Calculated properties

With rev-vdW-DF2, we obtain for CCCHCCHCC adsorbed on Ru(10-15) a net Bader charge on the adsorbate of -1.66 e, a work function change on adsorption (one adsorbate per 1.35 nm²) of -0.23 eV and a highest harmonic wavenumber of the adsorbate of 3044 cm-1. Calculations on Mo(321) with adsorbed SiHF2 with rev-vdW-DF2 yield a net Bader charge on the adsorbate of -0.75 e, a work function change on adsorption (one adsorbate per 1.11 nm²) of 0.29 eV and a highest harmonic wavenumber of the adsorbate of 1459 cm-1. Calculations on C2H6/α-cristobalite SiO2(101) with 4.9 Si–CH3 nm⁻² (adsorbed without dissociation, 0.61/nm²) with r²SCAN+rVV10 yield a net Bader charge on the adsorbate of 0.00 e and a vacuum level shift on adsorption of 0.01 eV. With r²SCAN+rVV10, we obtain for Hf(OEt)4 adsorbed on amorphous Si3N4 with 4.3 NH2 and 4.3 NH per nm² (adsorbed without dissociation, 0.43/nm²) (remark: one small patch, and a learned potential made the glass; the surface is metastable, as it has a lower form) a net Bader charge on the adsorbate of -0.18 e and a vacuum level shift on adsorption of 0.01 eV. With r²SCAN+rVV10, we obtain for SiH4 adsorbed on bare WC(0001), ending in W (coverage 1.14 per nm², intact) (remark: at best metastable, as a reacted form is lower in r2SCAN+rVV10) a net Bader charge on the adsorbate of -0.76 e and a work function change on adsorption of -0.43 eV. With rev-vdW-DF2, we obtain for CH3 adsorbed on Al-terminated θ-CuAl2(001) precovered with 6.8 CH3 per nm² (1.46 nm² cell) (remark: the surface itself rearranges) a net Bader charge on the adsorbate of -0.67 e, a work function change on adsorption of -0.02 eV and a highest harmonic wavenumber of the adsorbate of 3064 cm-1. Calculations on CO on CoSi2(111) with Si termination and an O precoverage of 8.1 per nm² (surface cell area 1.12 nm²) with rev-vdW-DF2 (remark: the surface itself rearranges; the layer rearranges into a lower form than its reference; the layer has a lower arrangement that the search missed; the search may have missed a lower arrangement of the layer; may include a further rebuilding of the surface) yield a net Bader charge on the adsorbate of -0.26 e, a work function change on adsorption of 0.11 eV and a highest harmonic wavenumber of the adsorbate of 1969 cm-1. Calculations on bis(hexafluoroacetylacetonato)palladium adsorbed on bare Cu(111) (adsorbed without dissociation, 0.67/nm²) with r²SCAN+rVV10 yield a net Bader charge on the adsorbate of -1.27 e and a work function change on adsorption of 0.08 eV. With r²SCAN+rVV10, we obtain for AlCl3 adsorbed on chlorinated α-Al2O3(0001), with 5.1 terminal Cl and 5.1 bridging OH per nm² (adsorbed without dissociation, 0.73/nm²) a net Bader charge on the adsorbate of 0.03 e and a vacuum level shift on adsorption of -0.04 eV. With r²SCAN+rVV10, we obtain for CO2 adsorbed on TiN(111), with a full layer of O in the places of the next N, and H on one O in three (coverage 1.08 per nm², intact) (remark: an idealized termination) a net Bader charge on the adsorbate of -0.01 e and a work function change on adsorption of 0.01 eV. Calculations on Mo(HBr)(NH2)Br3 adsorbed on the Mo/N-terminated (001) surface of β-Mo2N with rev-vdW-DF2 (remark: some starts fell apart, so it may be short-lived) yield a net Bader charge on the adsorbate of -1.01 e, a work function change on adsorption (one adsorbate per 1.08 nm²) of -0.50 eV and a highest harmonic wavenumber of the adsorbate of 3380 cm-1. Calculations on BF adsorbed on Ir(211) with rev-vdW-DF2 yield a net Bader charge on the adsorbate of 0.12 e, a work function change on adsorption (one adsorbate per 1.09 nm²) of 0.17 eV and a highest harmonic wavenumber of the adsorbate of 1152 cm-1. With r²SCAN+rVV10, we obtain for HfCl4 adsorbed on 4H-SiC(000-1) with monolayer H termination of the top C atoms (adsorbed without dissociation, 1.02/nm²) a net Bader charge on the adsorbate of -0.01 e and a vacuum level shift on adsorption of 0.06 eV. Calculations on CH2C(CH)CH adsorbate on Ru/Si-terminated RuSi(110) in the CsCl structure with rev-vdW-DF2 yield a net Bader charge on the adsorbate of -1.75 e, a work function change on adsorption (one adsorbate per 0.97 nm²) of -0.63 eV and a highest harmonic wavenumber of the adsorbate of 3118 cm-1. Calculations on ZrCl4(ads) on clean Ta(110) (adsorbed without dissociation, 0.81/nm²) with r²SCAN+rVV10 (remark: partly dissociated, with a bond stretched by over 18%) yield a net Bader charge on the adsorbate of -1.78 e and a work function change on adsorption of -0.84 eV. Calculations on SiH4 on Si-terminated tetragonal MoSi2(112) with 7.3 preadsorbed O atoms per nm² (surface cell area 1.24 nm²) with rev-vdW-DF2 (remark: the surface itself rearranges; the layer rearranges into a lower form than its reference; the layer has a lower arrangement that the search missed; may include a further rebuilding of the surface) yield a net Bader charge on the adsorbate of 0.03 e, a work function change on adsorption of -0.28 eV and a highest harmonic wavenumber of the adsorbate of 2203 cm-1. With rev-vdW-DF2, we obtain for P2 adsorbed on Si-terminated C54-TiSi2(111) (remark: some starts fell apart, so it may be short-lived) a net Bader charge on the adsorbate of -1.40 e, a work function change on adsorption (one adsorbate per 1.36 nm²) of 0.03 eV and a highest harmonic wavenumber of the adsorbate of 340 cm-1. Calculations on a substrate-free MoS2 monolayer with sulfur vacancies on 1/16 of its top-face S sites and adsorbed H2O2 (adsorbed without dissociation, 0.72/nm²) with r²SCAN+rVV10 (remark: at best metastable, as a reacted form is lower in r2SCAN+rVV10) yield a net Bader charge on the adsorbate of -0.03 e and a vacuum level shift on adsorption of 0.17 eV. Calculations on AlMe2Cl adsorbed on hydroxylated anatase TiO2(001), with 4.7 terminal OH per nm² (adsorbed without dissociation, 0.78/nm²) with r²SCAN+rVV10 (remark: the real surface's reconstruction is left out; at best metastable, as a reacted form is lower in r2SCAN+rVV10) yield a net Bader charge on the adsorbate of 0.06 e and a vacuum level shift on adsorption of 0.37 eV. With r²SCAN+rVV10, we obtain for Hf(OMe)4 adsorbed on Si(100)-(2×1), with one H on each dimer atom (adsorbed without dissociation, 0.85/nm²) a net Bader charge on the adsorbate of -0.02 e and a vacuum level shift on adsorption of -0.35 eV. With r²SCAN+rVV10, we obtain for NH3 on W(110) precovered with 0.5 ML O in threefold hollow sites, (2×1) cell (adsorbed without dissociation, 0.88/nm²) a net Bader charge on the adsorbate of 0.13 e and a work function change on adsorption of -0.83 eV. With rev-vdW-DF2, we obtain for CF3CO* on CO-precovered Rh(111), 4.0 CO nm⁻² (surface cell area 1.01 nm²) a net Bader charge on the adsorbate of -0.47 e, a work function change on adsorption of 0.09 eV and a highest harmonic wavenumber of the adsorbate of 1230 cm-1. Calculations on the cyclo-CH(SiCl2)CHCHCHCH adsorption structure on NiSi(111) with Ni/Si surface termination with rev-vdW-DF2 yield a net Bader charge on the adsorbate of -2.11 e, a work function change on adsorption (one adsorbate per 1.16 nm²) of -0.38 eV and a highest harmonic wavenumber of the adsorbate of 3012 cm-1. Calculations on CO2(ads) on clean Pt(111) (adsorbed without dissociation, 0.94/nm²) with r²SCAN+rVV10 yield a net Bader charge on the adsorbate of -0.02 e and a work function change on adsorption of -0.11 eV.